ZrCoAs (P4/nmm) by r²SCAN => volume 17.7 Å³ per atom
AlCoNbLi (P-43m) by r²SCAN => crystallographic density D_x 5.741 g/cm3, average nearest-neighbor distance ⟨d_NN⟩ 2.547 Å, a-axis lattice constant 5.990 Å